First-principles data

[LDA] MoSSe (space group P3m1): theoretical minimum direct band gap = 0.882 eV
[PW91] GeBi2Te4, sheet: E_vac − E_VBM = 5.18 eV